compound	system	method	remark	result
interstitial O near the interface of amorphous Al2O3 on β-Ga2O3(-201)	0.7 Å into the β-Ga2O3 from interface 1, bonded to 3 Ga at charge +1, bonded to 3 Ga at charge -2	hybrid DFT (HSE06)	one site in one model; the defect moves or rebonds away from this site	net magnetic moment (spin only) in charge state +1 1 Bohr magnetons; nearest-neighbour distance of the O atom (O–Ga), q = +1 1.872 angstrom; atomic charge of O in the intrinsic atomic orbital basis, charge state +1 -0.76 e; largest Hirshfeld atomic magnetic moment, on O, in charge state +1 0.44 Bohr magnetons
As dangling bond (backed by one Al, one Ga and one In) with added Br near the interface of Al2O3 on As-terminated In0.5Ga0.5As(001)	in In0.5Ga0.5As, 0.8 Å from the lower As-terminated In0.5Ga0.5As(001)/Al2O3 interface (no. 2)	hybrid DFT (HSE06)	one site in one model; the passivant doesn't stay bonded at the defect; the defect moves or rebonds away from this site	net magnetic moment (spin only) in charge state -2 0.00 Bohr magnetons; nearest-neighbour distance of the Br atom (Br–Al), q = -2 2.501 angstrom; atomic charge of Br in the intrinsic atomic orbital basis, charge state -2 -0.13 e
P_C–H complex near the interface between SiO2 and the polar faces of 4H-SiC	3.8 Å deep in 4H-SiC, interface 1, Si-face (0001) 4H-SiC/SiO2	hybrid DFT (HSE06)	one site in one model	net magnetic moment (spin only) in charge state +1 1 Bohr magnetons; largest Hirshfeld atomic magnetic moment, on H, in charge state +1 0.20 Bohr magnetons
near-interface V_N in a pseudomorphic Al0.5Ga0.5N/GaN(0001) heterostructure	1.6 Å deep in GaN from interface 1, the Ga-polar (0001) face of GaN in contact with Al0.5Ga0.5N, 4-fold Ga coordinated	hybrid DFT (HSE06)	one site in one model	net magnetic moment (spin only) in charge state +3 0.00 Bohr magnetons; smallest Ga-Ga interatomic distance across the vacant site (charge state +3) 3.88 angstrom
one fluorine atom on suspended monolayer 1H-MoS2 with a single top-side sulfur vacancy	site reached from the underside	RPBE-D3(0) on r2SCAN+rVV10 geometries	-	net magnetic moment 1 Bohr magnetons
V_O defect in the vicinity of the interface between Al2O3 and the In-terminated (001) surface of InAs	1.8 Å into the amorphous Al2O3 from interface 2, the lower cation-terminated (001) face of InAs against Al2O3, at a site bonded to 3 Al	hybrid DFT (HSE06)	one site in one model	net magnetic moment (spin only) in charge state 0 0.00 Bohr magnetons; smallest Al-Al interatomic distance across the vacant site (charge state 0) 2.52 angstrom
O vacancy with added NH near the interface of SiO2 on Si(001) (model 2)	distance from interface 1 into the Si: 0.8 Å	hybrid DFT (HSE06)	one site in one model	net magnetic moment (spin only) in charge state 0 0.00 Bohr magnetons
an O vacancy with 2 N in place of 2 O beside it near the interface of amorphous HfO2 on amorphous In2O3	1.3 Å into the amorphous In2O3 from interface 1	hybrid DFT (HSE06)	one site in one model; the defect moves or rebonds away from this site	net magnetic moment (spin only) in charge state +6 0.00 Bohr magnetons
Ge3≡Ge• center with its central Ge replaced by B near the interface between GeO2 and Ge(001)	distance from interface 1 into the Ge: 0.8 Å	hybrid DFT (HSE06)	one site in one model	net magnetic moment (spin only) in charge state -2 0.00 Bohr magnetons; nearest-neighbour distance of the B atom (B–Ge), q = -2 2.002 angstrom; atomic charge of B in the intrinsic atomic orbital basis, charge state -2 -0.73 e
an As vacancy with added 2 H near the interface of Al2O3 on As-terminated GaAs(001)	0.7 Å into the GaAs from interface 1, the upper As-terminated (001) face of GaAs against Al2O3	hybrid DFT (HSE06)	one site in one model	net magnetic moment (spin only) in charge state +1 0.00 Bohr magnetons
V_O–H complex near the m-HfO2(001)/a-SiO2 interface	a-SiO2 side of interface 1, d = 0.6 Å	hybrid DFT (HSE06)	one site in one model; its rebonding leaves an atom further out short of a bond	net magnetic moment (spin only) in charge state -1 0.00 Bohr magnetons; nearest-neighbour distance of the H atom (H–Si), q = -1 1.660 angstrom; atomic charge of H in the intrinsic atomic orbital basis, charge state -1 -0.25 e
Se on S's site beside a vacancy of S across the layer in free-standing monolayer 2H-WS2	-	hybrid DFT (HSE06)	such sites, shapes and spins missed their lab check	spin magnetic moment per supercell, charge state 0 0.0 Bohr magnetons; shortest Se–W interatomic distance at charge 0 2.50 angstrom; Se Bader charge, charge state 0 -0.52 e; spin magnetic moment per supercell, charge state -1 1 Bohr magnetons; shortest Se–W interatomic distance at charge -1 2.50 angstrom; Se Bader charge, charge state -1 -0.58 e
H_i close to the Ge(001)–HfO2 boundary	0.2 Å into the amorphous HfO2 from interface 1, the upper (001) face of Ge against HfO2, bonded to 1 O at charge +1, bonded to 1 O at charge -1	hybrid DFT (HSE06)	one site in one model; the H stays a proton, with its electrons on the stack's own atoms	net magnetic moment (spin only) in charge state -1 0.00 Bohr magnetons; nearest-neighbour distance of the H atom (H–O), q = -1 0.966 angstrom; atomic charge of H in the intrinsic atomic orbital basis, charge state -1 0.39 e
missing oxygen atom with 2 added hydrogen atoms near the interface of o-Hf0.5Zr0.5O2(100) on a-Al2O3	a-Al2O3 side of interface 1, d = 0.7 Å	hybrid DFT (HSE06)	one site in one model	net magnetic moment (spin only) in charge state 0 0.00 Bohr magnetons
one Br atom on free-standing monolayer h-BN with a six-atom pore (one ring) whose 6 edge atoms are each terminated by one H	activated complex for permeation	RPBE-D3(0) on r2SCAN+rVV10 geometries	-	net magnetic moment 1 Bohr magnetons
interstitial Ga near the interface of amorphous Al2O3 on amorphous InGaZn4O7	0.2 Å into the amorphous Al2O3 from interface 1, bonded to 4 O at charge +3, bonded to 3 O + 2 Zn at charge +1	hybrid DFT (HSE06)	one site in one model; the defect moves or rebonds away from this site; its depth differs with its charge	net magnetic moment (spin only) in charge state +3 0.00 Bohr magnetons; nearest-neighbour distance of the Ga atom (Ga–O), q = +3 1.822 angstrom; atomic charge of Ga in the intrinsic atomic orbital basis, charge state +3 1.05 e
Si vacancy near the interface in a Hf0.5Zr0.5O2/SiO2/Si(001) stack	4-fold Si-coordinated site in Si, 1.7 Å away from interface 1, where the upper Si(001) face meets SiO2	hybrid DFT (HSE06)	one site in one model; the defect moves or rebonds away from this site	net magnetic moment (spin only) in charge state +2 0.00 Bohr magnetons; smallest Si-Si interatomic distance across the vacant site (charge state +2) 3.00 angstrom
interstitial H atom near the interface of Al2O3 with Al0.25Ga0.75N(0001)	depth 4.8 Å in amorphous Al2O3 from interface 1 (Ga-polar (0001) Al0.25Ga0.75N/a-Al2O3), q = +1: bonded to 1 O, q = -1: bonded to 1 Al	hybrid DFT (HSE06)	one site in one model	net magnetic moment (spin only) in charge state +1 0.00 Bohr magnetons; nearest-neighbour distance of the H atom (H–O), q = +1 0.985 angstrom; atomic charge of H in the intrinsic atomic orbital basis, charge state +1 0.37 e
one Cl atom on free-standing graphene with a divacancy whose 4 rim atoms each carry one H	where the atom lands	rev-vdW-DF2 on r2SCAN+rVV10 geometries	-	net magnetic moment 0.98 Bohr magnetons
a Ge vacancy near the interface of SiO2 on Si0.5Ge0.5(001) strained to Si	9.0 Å into the Si0.5Ge0.5 from interface 2, at a site bonded to 2 Ge + 2 Si	hybrid DFT (HSE06)	one site in one model	net magnetic moment (spin only) in charge state -2 0.00 Bohr magnetons; smallest Si-Ge spacing across the vacancy for defect charge -2 2.63 angstrom
V_Ga + H near the SiO2/GaN interface (polar faces)	3.3 Å deep in GaN, interface 1, Ga-face (0001) GaN/SiO2	hybrid DFT (HSE06)	one site in one model	net magnetic moment (spin only) in charge state 0 2 Bohr magnetons; nearest-neighbour distance of the H atom (H–N), q = 0 1.022 angstrom; atomic charge of H in the intrinsic atomic orbital basis, charge state 0 0.30 e; largest Hirshfeld atomic magnetic moment, on N, in charge state 0 0.79 Bohr magnetons
missing O atom near the interface of amorphous La2O3 with amorphous HfO2	a-La2O3 side, 1.2 Å from interface 1, local coordination 1 Hf + 3 La	hybrid DFT (HSE06)	one site in one model	net magnetic moment (spin only) in charge state +2 0.00 Bohr magnetons; smallest La-La interatomic distance across the vacant site (charge state +2) 3.84 angstrom
V_Ga + H near the Si3N4/Al0.25Ga0.75N interface (polar faces)	site in Al0.25Ga0.75N, distance to interface 1 = 3.2 Å, Al0.25Ga0.75N(0001) metal face next to Si3N4	hybrid DFT (HSE06)	one site in one model; the defect moves or rebonds away from this site	net magnetic moment (spin only) in charge state +4 0.00 Bohr magnetons; nearest-neighbour distance of the H atom (H–N), q = +4 1.016 angstrom; atomic charge of H in the intrinsic atomic orbital basis, charge state +4 0.28 e
Se vacancy with added H near the interface of amorphous Al2O3 on monolayer WSe2	z = 1.6 Å into the WSe2 monolayer, with z = 0 at interface 1	HSE06+D3(BJ)	one site in one model	net magnetic moment (spin only) in charge state -1 0.00 Bohr magnetons; nearest-neighbour distance of the H atom (H–W), q = -1 1.784 angstrom; atomic charge of H in the intrinsic atomic orbital basis, charge state -1 -0.18 e
interstitial metal impurity, Sr, in hydrogenated amorphous Si with 10 at.% H	charge: +2, configurational average over supercells	DFT (r2SCAN)	a learned potential made the glass; a saddle is unconfirmed	M_tot (migration transition state) 0.0 Bohr magnetons; first-neighbor distance of Sr at the saddle point for migration 2.23 angstrom; distortion energy of the amorphous matrix at the saddle point for migration 2.55 eV
Ge dangling bond (backed by two Si and one Ge) with added OH near the interface of SiO2 on relaxed Si0.75Ge0.25(001)	distance from interface 1 into the Si0.75Ge0.25: 0.9 Å	hybrid DFT (HSE06)	one site in one model; the passivant also bonds to other atoms; its rebonding leaves an atom further out short of a bond	net magnetic moment (spin only) in charge state +1 1 Bohr magnetons; largest Hirshfeld atomic magnetic moment, on Ge, in charge state +1 0.52 Bohr magnetons
interstitial H near the interface of HfO2/SiO2 on Si(001) (model 2)	0.6 Å into the Si from interface 4, the lower (001) face of Si against SiO2, bonded to 1 O at charge +1, bonded to 1 Hf + 1 Si at charge -1	hybrid DFT (HSE06)	one site in one model; its depth differs with its charge	net magnetic moment (spin only) in charge state -1 0.00 Bohr magnetons; nearest-neighbour distance of the H atom (H–Si), q = -1 1.465 angstrom; atomic charge of H in the intrinsic atomic orbital basis, charge state -1 -0.19 e
defect complex of an oxygen vacancy and an added hydrogen atom near the a-SiO2/a-InGaZnO4 heterointerface	a-SiO2 side of interface 2, d = 5.6 Å	hybrid DFT (HSE06)	one site in one model; the passivant doesn't stay bonded at the defect	net magnetic moment (spin only) in charge state +3 0.00 Bohr magnetons; nearest-neighbour distance of the H atom (H–O), q = +3 0.995 angstrom; atomic charge of H in the intrinsic atomic orbital basis, charge state +3 0.42 e
V_S + 2H defect close to the a-SiO2/1L-MoS2 interface	z = 1.5 Å into the MoS2 monolayer, with z = 0 at interface 1	HSE06+D3(BJ)	one site in one model	net magnetic moment (spin only) in charge state +1 1 Bohr magnetons; largest Hirshfeld atomic magnetic moment, on Mo, in charge state +1 0.74 Bohr magnetons
substitutional Zn on an Hf site near the amorphous HfO2/amorphous InGa3Zn2O8 interface	a-InGa3Zn2O8 side, 0.1 Å from interface 1, site with 6 O nearest neighbors	hybrid DFT (HSE06)	one site in one model	net magnetic moment (spin only) in charge state +2 0.00 Bohr magnetons; nearest-neighbour distance of the Zn atom (Zn–O), q = +2 1.957 angstrom; atomic charge of Zn in the intrinsic atomic orbital basis, charge state +2 1.50 e
Si vacancy containing 3 H atoms close to the interface between Si2N2O and the underlying Si(001)	distance from interface 1 into the Si: 3.5 Å	hybrid DFT (HSE06)	one site in one model	net magnetic moment (spin only) in charge state +2 1 Bohr magnetons; largest Hirshfeld atomic magnetic moment, on Si, in charge state +2 0.51 Bohr magnetons
one Si atom on free-standing monolayer h-BN with a single B vacancy	at the transition state for passing through	rev-vdW-DF2 on r2SCAN+rVV10 geometries	-	net magnetic moment 1 Bohr magnetons